Computed values

CHfN<sub>3</sub>Zr<sub>3</sub> (space group P4/mmm, tetragonal) was studied in r²SCAN, where its density of states within about 0.2 eV of the Fermi level equals 0.287 states/eV per atom.
Within TM, As<sub>2</sub>La<sub>4</sub>SbTe (space group P2/m, monoclinic) is found to have a density of states within about 0.2 eV of the Fermi level of 0.311 states/eV per atom.
HfO<sub>6</sub>Sn<sub>2</sub>Sr (space group F-43m, cubic) was studied in r²SCAN, where its energy of formation equals -2.51 eV per atom.
Cu<sub>4</sub>La<sub>2</sub>P<sub>3</sub> (space group I-4m2, tetragonal) was studied in HISS+SOC, where its density of states within about 0.2 eV of the Fermi level equals 0.303 states/eV per atom.
Within LDA, C15b MgNi<sub>4</sub>Y is found to have an energy of formation of -0.43 eV per atom.
Co<sub>6</sub>FePt<sub>2</sub> (space group C2/m, monoclinic) was studied in HSE06, where its calculated band gap equals 0.00 eV.
C8H7BrO2Ru (space group P-1) (at 6 GPa) was studied in HSEsol, where its calculated band gap equals 3.54 eV.
FeIr<sub>9</sub>V<sub>2</sub> (space group P4/mmm, tetragonal) was studied in r²SCAN (remark: not the ground state), where its transverse speed of sound in a polycrystal equals 3.329 km/s and its elastic Debye temperature equals 457.8 K.